I2O6Pd (Pbca, orthorhombic), point defect O_i | HSE06 | (+1/0) level relative to the valence band maximum 0.50 eV | (+1/0) level's depth below the conduction band minimum 2.35 eV | (0/−2) level relative to the valence band maximum 1.96 eV | (0/−2) level's depth below the conduction band minimum 0.89 eV
Y4N2S3 (Pnnm), N on S's site, site 2a at 0 0 0 | HSE06 | (+3/+2) level relative to the valence band maximum 0.23 eV | (+3/+2) level's depth below the conduction band minimum 1.89 eV | (+2/+1) level relative to the valence band maximum 0.89 eV | (+2/+1) level's depth below the conduction band minimum 1.24 eV | (+1/−1) level relative to the valence band maximum 1.02 eV | (+1/−1) level's depth below the conduction band minimum 1.11 eV
LiAsF6 (R-3), interstitial F | r2SCAN with HSE06 band edges | (+1/0) level relative to the valence band maximum 1.57 eV | (+1/0) level's depth below the conduction band minimum 6.81 eV | (0/−1) level relative to the valence band maximum 4.83 eV | (0/−1) level's depth below the conduction band minimum 3.55 eV
zinc-blende InSb (F-43m), C on Sb's site | r2SCAN+rVV10 with HSE06 band edges | (0/−1) level relative to the valence band maximum 0.02 eV | (0/−1) level's depth below the conduction band minimum 0.35 eV
monoclinic ZrO2 (P21/c), F on O's site next to interstitial H | PBE0 | (+2/0) level relative to the valence band maximum 4.15 eV
KO5PSn (Pna2_1, orthorhombic), point defect V_O, on the 4a site, fractional coordinates 0.24, 0.54, 0.68 | HSE06 | (+2/0) level relative to the valence band maximum 2.41 eV | (+2/0) level's depth below the conduction band minimum 2.77 eV | (0/−1) level relative to the valence band maximum 4.58 eV | (0/−1) level's depth below the conduction band minimum 0.60 eV | (−1/−2) level relative to the valence band maximum 4.69 eV | (−1/−2) level's depth below the conduction band minimum 0.50 eV
wurtzite CdSe (P63mc), Se vacancy | r2SCAN+rVV10 with HSE06 band edges (remark: further charges may be stable) | (+2/0) level relative to the valence band maximum 0.86 eV | (+2/0) level's depth below the conduction band minimum 0.73 eV
CdZnSe2 (Pmn21), F on Se's site, site 2a at 0 0.1 0.61 | r2SCAN+rVV10 with HSE06 band edges | (+1/−1) level relative to the valence band maximum 1.42 eV | (+1/−1) level's depth below the conduction band minimum 0.43 eV